First-principles data

Neutral Mn_Fe in FeMnO6Sr2 (space group #123) (cell size N_atoms = 40) was studied in r2SCAN meta-GGA, where its spin polarization near the Fermi level equals 30.56 %, its total spin moment ms of the cell equals 27.01 Bohr magnetons and its maximum local spin moment equals 3.272 Bohr magnetons. Al4W3 (space group #139) was studied in r2SCAN meta-GGA, where its average volume per atom equals 15 Å^3/atom. Neutral v_Cs (site 1 of 2) in BaCs2S4Th (space group #10) (cell size N_atoms = 32) was studied in HSE06 hybrid DFT (remark: doubtful), where its total spin moment ms of the cell equals 1 Bohr magnetons. Within AM05, Cu substituting for Ag in hcp Ag (space group P63/mmc) (1 in 36) (remark: doubtful: it includes the strain energy of another functional's geometry) is found to have a substitution energy of 0.4 eV. Within DFT (PBEsol), neutral Bi_Tl (site 1 of 2) in BiLaSe4Tl2 (space group #10) (32-atom supercell, elemental reference states) is found to have a defect formation energy of 1.3 eV. CoTi2 (space group #140) was studied in DFT-LDA, where its average DOS within approximately ±0.4 eV of the Fermi level equals 1.337 states/eV per atom. Within DFT-LDA, Cl_As in SC16 gallium(III) arsenide (substituted fraction x = 1/16) (remark: doubtful: it includes the strain energy of another functional's geometry) is found to have a substitution energy of -0.1 eV. Within DFT-LDA, a neutral I vacancy in H6CdI2C2N2O2 (space group P-1) (30-atom cell, from the pure elements) (remark: doubtful: it includes the strain energy of another functional's geometry) is found to have a defect formation energy of 3.2 eV. Within DFT (PBEsol), the (001) surface of Nb6Mo5Ru (space group Immm) (20.3 Å film) is found to have a surface formation energy of 3.0 J m⁻². Within HSE06 hybrid DFT, P substituting for Se (3-fold site) in Bi2Se3O10 (space group C2/c) (1 in 6) is found to have a theoretical largest gap near EF of 2.319 eV, a theoretical ε(lowest unoccupied) − ε(highest occupied) of 2.319 eV, a total spin moment ms of the cell of 1 Bohr magnetons and a maximum local spin moment of 0.192 Bohr magnetons. Within HSE06+D3(BJ), a nanosheet of HfS2Se2Zr (space group #12) (number of layers: 2) is found to have a theoretical smallest direct gap of 1.508 eV and a harmonic average of the effective mass of holes over crystal directions of 0.233 m_0. Within r2SCAN meta-GGA, P_Te in IrSc6Te2 (space group #157) (substituted fraction x = 1/12) is found to have an average DOS within approximately ±0.4 eV of the Fermi level of 0.865 states/eV per atom. Within DFT (PBEsol), a (001)-oriented film of B2MoNi (slab thickness of about 13 Å, indexed in the ordered cell, Ni atoms nearest the surface replaced with Co) is found to have a mean distance to the closest neighbouring atom of 1.973 angstrom, a vertical distance between the top and bottom atoms of 12.33 angstrom and a distance from a substituent to the closest unsubstituted atom of the slab of 1.988 angstrom. Within SCAN, Ga_Mn in CaF6Mn (space group #225) (substituted fraction x = 1/4) (remark: doubtful: the moment doesn't fit the electron count, so bands are partly filled on this k-mesh) is found to have a theoretical largest gap near EF of 3.682 eV and a theoretical ε(lowest unoccupied) − ε(highest occupied) of 0.000 eV. Se substituting for Si in 1T-SiTe2 (space group P-3m1) (25% Se) was studied in mTASK, where its average DOS within approximately ±0.4 eV of the Fermi level equals 0.208 states/eV per atom. Within DFT (PBEsol), neutral Zn_La in LaMg8Zn4 (space group #139) (cell size N_atoms = 52) is found to have an average DOS within approximately ±0.4 eV of the Fermi level of 0.392 states/eV per atom. CuLi5O4 (space group #12) was studied in DFT (PBEsol), where its E_form equals -1.6 eV/atom. The (100) surface of CaHfS3 (space group Pnma) (7.0 Å film) was studied in DFT (PBEsol), where its surface formation energy equals 0.7 J m⁻². BiPd2(10-10) surface (space group #189) (13.3-Å-thick slab) was studied in HSE06 hybrid DFT, where its average DOS within approximately ±0.2 eV of the Fermi level equals 0.372 states/eV per atom. Pt2PuSi2(100) surface (space group #129) (6.3-Å-thick slab) was studied in r2SCAN meta-GGA (remark: not the ground state; doubtful: it includes the strain energy of another functional's geometry), where its surface formation energy equals 1.5 J m⁻². Within HSE06 hybrid DFT, Cd_Ta in theta-tantalum mononitride (substituted fraction x = 1/18) is found to have an average DOS within approximately ±0.4 eV of the Fermi level of 0.131 states/eV per atom. Within DFT (PBEsol), HfScZn3Zr (space group #139) is found to have an E_form of -0.3 eV/atom. Within DFT (PBEsol), neutral v_Zn in La2ScZn (space group #99) (cell size N_atoms = 32) is found to have an average DOS within approximately ±0.4 eV of the Fermi level of 1.261 states/eV per atom. Within DFT (PBEsol), Au substituting for Sn (3-fold site) in Sn3O4 (space group P21/c) (1 in 12) (remark: doubtful: it includes the strain energy of another functional's geometry) is found to have a substitution energy of 4.3 eV. Au_Ag in AgBHg2Se4 (space group #82) (substituted fraction x = 1/4) was studied in r2SCAN meta-GGA, where its theoretical ε(lowest unoccupied) − ε(highest occupied) equals 0.000 eV. C_N (site 2 of 2) in Ga4N3P (space group #121) (8.33% C-doped) was studied in DFT-LDA, where its theoretical ε(lowest unoccupied) − ε(highest occupied) equals 0.000 eV. Within r2SCAN meta-GGA, the (100) surface of Y2Pd2In (space group P4/mbm) (3.8 Å film) is found to have an electron work function of 3.2 eV. Within rev-vdW-DF2, the (100) surface of MgZn2S2Se (space group Imm2) (7.8 Å film) (remark: doubtful: it includes the strain energy of another functional's geometry) is found to have a surface formation energy of 0.6 J m⁻². N_S (3-fold site) in CuHfS3Tl (space group #63) (substituted fraction x = 1/18) was studied in PET-OMat-S (machine-learned potential), where its substitution energy equals 1.5 eV. Hf3In3Pd2(10-10) surface (space group #189) (6.4-Å-thick slab) was studied in AM05, where its average DOS within approximately ±0.2 eV of the Fermi level equals 0.901 states/eV per atom. Neutral O_i in MgNY3 (space group #221) (cell size N_atoms = 40) was studied in HSE03, where its average DOS within approximately ±0.4 eV of the Fermi level equals 0.656 states/eV per atom. Within r2SCAN meta-GGA, Ge2NiPd (space group #11) is found to have a minimum nearest-neighbour distance of 2.329 angstrom.